formula & space group & method & remark & formation energy [eV/atom] \\
\hline
Hf3Nb3N4O6 & Amm2 & DFT-r2SCAN & doubtful & -2.50 \\